Computed values

At the binary-encounter-Bethe (BEB) theory on G0W0 levels//ωB97X-D3(BJ) level, gaseous SnMe(NMe2)2 (name: bis(dimethylamido)(methyl)tin) (remark: not checked against measurements) shows a Maxwellian-averaged ionization rate coefficient at an electron temperature of 2 eV of 1.4e-15 m³/s, a Maxwellian-averaged ionization rate coefficient at an electron temperature of 3 eV of 8.1e-15 m³/s, a Maxwellian-averaged ionization rate coefficient at an electron temperature of 5 eV of 4.2e-14 m³/s and a Maxwellian-averaged ionization rate coefficient at an electron temperature of 10 eV of 2e-13 m³/s. At the LAK on r2SCAN geometries level, an In atom (bonded to 5 O at 2.01 to 2.43 Å) in amorphous 2:3:1 indium-gallium-zinc oxide (defect-free, quenched sample 6) (remark: such values missed their lab check, which had only other elements; a learned potential made the glass; the sign means little, as η is near 1) shows a ¹¹⁵In NMR quadrupolar coupling parameter C_Q of -406 MHz. At the rev-vdW-DF2 on r2SCAN+rVV10 geometries level, one Kr atom in amorphous-phase Al2SiO5 (remark: not checked against measurements; a learned potential made the glass; in some cells counted from a lower form of the glass, or one of the path's saddles is unconfirmed, so the barrier may be too low) shows a migration barrier from the lowest-energy site to the highest saddle point on the most favorable path through the glass, median across 5 simulation cells of 3.77 eV. According to PBEsol at r2SCAN's lattice, a carbon–hydrogen defect pair (C_O–H_i) in HfO2 (space group Pca2_1) (charge +3, at a 3-fold site of O, C1 symmetry, local vibrational mode: the 2nd highest of 5, a bend or wag of H across its bond to C) has a harmonic frequency ω of 1289 cm⁻¹. According to HSE06 on r2SCAN geometries, an In atom (bonded to 5 O and 1 H; to 6 O without the defect; 2.32 Å from the defect) at an O vacancy holding one H (charge +1; as H on metal; the missing O was bonded to 3 In and 1 Ga; nearest metals Ga at 1.8 Å, In at 2.2 Å, In at 2.3 Å, In at 2.8 Å and Ga at 3.4 Å) in amorphous InGaO_x (In/Ga = 3/1) (remark: such values missed their lab check, which had only other elements; a learned potential made the glass) has a ¹¹⁵In NMR quadrupolar coupling parameter C_Q of 193 MHz. According to r2SCAN+rVV10, the etch step (*Ge)2(*GeI)GeI + HI(g) → (*Ge)(*GeI)GeI2 + *GeH (HI breaking the Ge-Ge back bond) on germanium (100) surface in the 2×1 reconstruction with one iodine atom at each end of every dimer (1.28 nm² cell) has a Ge-I distance at the transition state (a bond that the reaction forms) of 2.77 Å, a Ge-H distance at the transition state (a bond that the reaction forms) of 1.83 Å, an iodine–hydrogen separation in the transition state for the bond that breaks of 1.82 Å, a TS bond distance of the Ge–Ge bond cleaved in the reaction of 2.77 Å and a lower limit on the imaginary-mode frequency ν_i at the saddle point of 484 cm⁻¹. According to r2SCAN+rVV10, the reaction Y-O-H* + AlMe3 → Y-O-AlMe2* + CH4 (next cycle's ligand exchange; following O-H* + YCp3 → O-Y(C5H5)2* + CpH and then O-Y(C5H5)2* + H2O → O-Y(C5H5)(OH)* + CpH and then O-Y(C5H5)(OH)* + H2O → O-Y(OH)2* + CpH; the grafted Y is bonded to three O and one OH of the surface) on α-cristobalite SiO2(101) with 4.9 single silanols per nm² (1.63 nm² cell) (remark: a surface group had already gained or lost an atom, unlike in the equation; the starting fragment isn't quite the equation's) has a saddle-point distance R(H···C) of the bond formed in the reaction of 1.44 Å, a saddle-point distance R(Al···O) of the bond formed in the reaction of 1.79 Å, a saddle-point distance R(O···H) of the bond broken in the reaction of 1.24 Å, a saddle-point distance R(Al···C) of the bond broken in the reaction of 2.15 Å and a lower limit on ν_i of the TS imaginary mode of 1292 cm⁻¹. At the HSE06 ΔSCF on r2SCAN+rVV10 geometries level, an O atom (in C9H21O3Ti; bonded to C and Ti; one of 2 alike) of the adsorbed product of the step O-H* + Ti(OiPr)4 → O-Ti(OiPr)3* + iPrOH on hydroxylated m-ZrO2(001) at a bridging OH coverage of 7.5 nm⁻² (coverage 0.93 per nm²) (remark: its lab check passed, but had no case like this; the product may have lower forms) shows a BE(O 1s) relative to E_vac of the surface prior to adsorption (single-line experimental calibration) of 535.81 eV and an O 1s binding energy shift relative to the substrate peak of 0.76 eV.